zinc-blende AlP (F-43m)
functional: PBE+D3(BJ)
volume: 20 Å³ per atom

B4AsPSb2 (R3m), superlattice, 1/1 stacking
functional: PET-OMAD-S (machine-learned potential)
volume: 15 Å³ per atom